Computed values

When Sr2Pd3 (Immm) is calculated with PBEsol, the lowest optical phonon at the zone centre (negative if imaginary) is 77.26 cm⁻¹, the electron-phonon coupling constant λ is 0.120 and the electrons' mean free path at 300 K is 21.68 nm.

When YCuSnS3 (P2_1/m) is calculated with SevenNet-l3i5 (machine-learned potential), the lowest optical phonon at the zone centre (negative if imaginary) is 43.77 cm⁻¹.

We ran SevenNet-0 (machine-learned potential) on Li2RhSb (F-43m) and found that its lowest optical phonon at the zone centre (negative if imaginary) is 131.4 cm⁻¹.

When Nb2AuC (R-3m) is calculated with HSE06, the lowest optical phonon at the zone centre (negative if imaginary) is 75.54 cm⁻¹.

We ran SevenNet-0 (machine-learned potential) on In4NAs3 (Amm2) and found that its lowest optical phonon at the zone centre (negative if imaginary) is 34.94 cm⁻¹.

When CaZnHgF6 (Imm2) is calculated with r2SCAN, the lowest optical phonon at the zone centre (negative if imaginary) is -49.50 cm⁻¹, the mean electronic relative permittivity is 2.711 and the long-wavelength refractive index (mean over directions) is 1.646.

When MoSi2-type Cr2Al (+0.8% biaxial strain in the (110) plane) is calculated with HISS, the lowest optical phonon at the zone centre (negative if imaginary) is 267.5 cm⁻¹.

When Ag3Sc2Au2Zn (P-4m2) is calculated with SevenNet-l3i5 (machine-learned potential), the lowest optical phonon at the zone centre (negative if imaginary) is 54.65 cm⁻¹.

When D022 TaNi3 (-2.4% biaxial strain in the (001) plane) is calculated with BEEF-vdW, the lowest optical phonon at the zone centre (negative if imaginary) is 150.9 cm⁻¹.

We ran r²SCAN+D4 on Be2CdSe2Te (Cmc21) and found that its lowest optical phonon at the zone centre (negative if imaginary) is 50.11 cm⁻¹, its mean electronic relative permittivity is 6.611 and its long-wavelength refractive index (mean over directions) is 2.571.

When Hf3Zn (P4/mmm) is calculated with PET-OMat-S (machine-learned potential), the lowest optical phonon at the zone centre (negative if imaginary) is 90.26 cm⁻¹.

When AlB2N3 (Imm2) (at 6 GPa) is calculated with r2SCAN, the lowest optical phonon at the zone centre (negative if imaginary) is 367.5 cm⁻¹, the mean lattice thermal conductivity at 300 K is 169.9 W/(m K) and the mean lattice thermal conductivity at 300 K with a single isotope of each element is 181.4 W/(m K).